Computed values

Task: estimate the DFT-r2SCAN result for MgWAg2 [P4/nmm].
Answer: heat of formation -0.06 eV per atom